WC predicts that GaAlO3 in Cm (under biaxial strain of +1.5% in the (100) plane) (remark: doubtful) has a hole conductivity effective mass (directional harmonic mean) of 3.352 m0.

PBE predicts that SnSiO4 in P6_3mc (remark: doubtful) has a hole conductivity effective mass (directional harmonic mean) of 2.775 m0.

PBEsol gives Cd2MnSeTe2 in Imm2 (biaxially strained by -3% in the (001) plane, cell otherwise fixed) (remark: doubtful: the gap is so narrow that the bands may be inverted) a hole conductivity effective mass (directional harmonic mean) of 0.137 m0.

PBE predicts that Li5SbO5 in C2/m (-1.5% uniaxial strain along [001]) has a hole conductivity effective mass (directional harmonic mean) of 1.496 m0, a strain energy E_s of 1.254 meV per atom and a σ (uniaxial, tension positive) of -2.634 GPa.

PBEsol gives GaAlS3 in Cm (remark: doubtful) a hole conductivity effective mass (directional harmonic mean) of 1.064 m0.

PBE gives TiSnPt2S8 in C2/m a hole conductivity effective mass (directional harmonic mean) of 0.854 m0.

PBEsol gives SnSi2C3 in P3m1 a hole conductivity effective mass (directional harmonic mean) of 0.482 m0.

r2SCAN predicts that Mg2TeS in P-4m2 has a hole conductivity effective mass (directional harmonic mean) of 0.612 m0.

r2SCAN predicts that Na2Cu2SeTe in P4mm has a hole conductivity effective mass (directional harmonic mean) of 0.335 m0.

RPBE gives KBiHf2O6 in Pmm2 (remark: doubtful) a hole conductivity effective mass (directional harmonic mean) of 1.742 m0.

r2SCAN predicts that AlBN2 in P-4m2 (under biaxial strain of -2.4% in the (001) plane) has a hole conductivity effective mass (directional harmonic mean) of 0.837 m0, a strain energy E_s of 16.33 meV per atom and an average in-plane stress (tensile positive) of -13.62 GPa.

r2SCAN predicts that CdMg4O5 in I-4m2 (remark: doubtful) has a hole conductivity effective mass (directional harmonic mean) of 1.639 m0.

LDA gives TlO4Cl in F-43m (-1.5% biaxial strain in the (001) plane) (remark: doubtful) a hole conductivity effective mass (directional harmonic mean) of 2.027 m0.

r2SCAN gives stannic oxide in P6_222 (remark: doubtful) a hole conductivity effective mass (directional harmonic mean) of 6.444 m0.

vdW-DF-cx predicts that α-quartz silicon dioxide (under biaxial strain of -1.5% in the (0001) plane) (remark: doubtful) has a hole conductivity effective mass (directional harmonic mean) of 4.015 m0.

PBEsol predicts that ScInAlGaN4 in Imma (remark: doubtful: the k-points may have missed a band edge, or a crossing of bands) has a hole conductivity effective mass (directional harmonic mean) of 0.632 m0.

PBE predicts that α-aluminium oxide in R-3c (biaxially strained by -3.6% in the (0001) plane, cell otherwise fixed) has a hole conductivity effective mass (directional harmonic mean) of 1.224 m0, a strain energy E_s of 47.08 meV per atom and an average in-plane stress (tensile positive) of -25.26 GPa.

PBEsol predicts that a freestanding sheet of B2PN (uniaxial Δa/a_0 = +1.6%, with a the shortest lattice vector) has a hole conductivity effective mass (directional harmonic mean) of 0.313 m0, a strain energy E_s of 4.596 meV per atom and a 2D uniaxial stress σ (positive in tension) of 2.581 N/m.

optB86b-vdW gives rubidium hydroxide in Cmcm (+4.5% [010]/[001] shear strain) a hole conductivity effective mass (directional harmonic mean) of 1.928 m0.

LDA (VWN) gives YAlN2 in P4/mmm a hole conductivity effective mass (directional harmonic mean) of 0.230 m0.

revPBE predicts that Ge5Si7 in P3m1 has a hole conductivity effective mass (directional harmonic mean) of 0.130 m0.

PBEsol gives CdZnAl4O8 in F-43m (at 20 gigapascals) (remark: doubtful) a hole conductivity effective mass (directional harmonic mean) of 0.921 m0.

revPBE+D3(BJ) gives Al3P2As in P3m1 a hole conductivity effective mass (directional harmonic mean) of 0.321 m0, a VRH shear modulus G of 45.41 GPa, an isotropic Young's modulus in the Voigt–Reuss–Hill (VRH) scheme of 115.8 GPa, an elastic stiffness c11 of 155.5 GPa and an elastic stiffness c12 of 55.52 GPa.

PBE predicts that Al4P3Sb in Amm2 has a hole conductivity effective mass (directional harmonic mean) of 0.263 m0.